DFT results

formula & case & method & Br-Br distance [Å] \\
\hline
gaseous Br2⁺ & doublet, cation of: bromine & ωB97X-D3(BJ) & 2.176 \\
gaseous Br2 & - & PBE0-D3(BJ) & 2.28 \\